Calculated properties

MnIn (P6/mmm); PBEsol+DMFT; max. long-lived d moment (PM state) 3.431 μ_B; largest equal-time local magnetic moment of any d shell 3.596 μ_B
ordered BaSe<sub>0.25</sub>Te<sub>0.75</sub> (Cmmm), ε<sub>biax</sub> = -1.6% in the (001) plane; DFT (PBEsol); mean atomic volume 39.3 Å3/atom